IrO<sub>2</sub> (P4<sub>2</sub>/mnm, #136), dissolved Au, rich limits from the elemental reference phases or the onset of spontaneous vacancy formation, neglecting secondary compound phases / RPBE on r2SCAN geometries (remark: the same calculation in r2SCAN missed its lab check; this route is in doubt) / Ir-rich equilibrium activation enthalpy of diffusion via V_Ir, with its most stable site as the zero of energy: 5.98 eV / O-rich equilibrium activation enthalpy of diffusion via V_Ir, with its most stable site as the zero of energy: 4.15 eV